| Formula | Symmetry | Theory | Remark | ΔE_mix vs. Cm SnGeTe2 and Cm SnGeSe2 [meV atom⁻¹] |
|---|---|---|---|---|
| Sn2Ge2TeSe3 | Cm | MACE-MPA-0 (machine-learned potential) | doubtful: the cell and its end members may not have kept one structure | -0.132 |